With r2SCAN, we obtain for beryllium-doped R3m InGaZnO₄ with a dopant concentration of 1.4×10²¹ cm⁻³ (11.1% of the zinc sites) (charge-neutral periodic doped supercell, Ga and Zn in different crystal layers, at the pristine r2SCAN lattice parameters) (remark: not checked against measurements) a mean linear lattice strain if the cell were freed of -0.466 %, a lattice strain along c if the cell were freed of -0.841 %, a lattice strain perpendicular to c if the cell were freed of -0.279 %, a linear lattice strain per dopant density of -3.42 Å³ and a computed change in the band gap from the dopants' lattice strain alone of 0.063 eV.

With B3LYP-D4/C-PCM, we obtain for the third transition state in the aqueous cleavage of the B-O bond of B(OH)2-OB(OH)2 (a cluster model of B2O3) by water (3 further explicit waters, in pure water, associative path; at this point: H transfer) a B-O distance (bond to the leaving group) of 1.588 Å and a magnitude of the imaginary frequency of 504 cm-1.

Calculations on a neutral As atom on P's site in H:GaP(001)-2×2 (1 H/dimer, cell area 1.18 nm²) with ωB97M-V//r2SCAN+rVV10 (remark: r2SCAN+rVV10 missed its lab check) yield a segregation energy from the ninth atomic layer to the top atomic layer (a covered site) (negative if favourable) of 0.13 eV, a segregation energy from the ninth atomic layer to the top atomic layer (a threefold site next to one anion) (negative if favourable) of -0.26 eV, a segregation energy from the ninth atomic layer to the third atomic layer (negative if favourable) of -0.17 eV, a segregation energy from the ninth atomic layer to the fifth atomic layer (negative if favourable) of -0.01 eV and a segregation energy from the ninth atomic layer to the seventh atomic layer (negative if favourable) of -0.04 eV.

Calculations on the gas-phase reaction [Cd(OH)2]2 → 2 Cd(OH)2 with ωB97M-V//PBE0-D3(BJ) (remark: not checked against measurements; a structure keeps a stray imaginary mode) yield a dissociation enthalpy at 298 K of 146.5 kJ/mol, a Gibbs energy of reaction at 298 K and 1 bar of 102 kJ/mol, a Gibbs energy of reaction at 500 K and 1 bar of 68 kJ/mol and a Gibbs energy of reaction at 700 K and 1 bar of 36 kJ/mol.

Calculations on an O atom (neighbours Ga at 1.79 Å (which has 4 O), Ga at 1.79 Å (4 O), Zn at 2.39 Å (5 O); 2.58 Å from the defect) at an O vacancy holding one H (charge +1; as H on metal; the missing O was bonded to 1 Ga and 3 Zn; nearest metals Zn at 1.8 Å, Zn at 1.9 Å, Zn at 2.3 Å, Ga at 2.8 Å and Zn at 3.3 Å) in amorphous oxide with a metal composition of In:Ga:Zn = 1:3:6 with r2SCAN (remark: such values missed their lab check; a learned potential made the glass) yield a quadrupole coupling C_Q of ¹⁷O of -4.02 MHz and a field-gradient asymmetry η of 0.80.

With optB88-vdW//rev-vdW-DF2, we obtain for Me-amd* + NH₃* → HMe-amd* + NH₂* on the Cu(111) surface (HMe-amd: N,N'-dimethylacetamidine, Me-amd: N,N'-dimethylacetamidinate) (remark: the same calculation in rev-vdW-DF2 missed its lab check) an activation barrier from the separately adsorbed reactants of 0.73 eV.

Calculations on Cᵢ in zincblende AlP in F-43m, No. 216 with HSE06 (remark: a lower state may be missing; this method missed its lab check on levels) yield an emission width at 300 K (electron capture at charge +1) of 0.39 eV.

With ωB97X-D3(BJ), we obtain for gaseous GaOF (name: fluorooxogallium) a Ga-O distance of 1.641 Å, a Ga-F distance of 1.713 Å and a F-Ga-O angle of 180 degrees.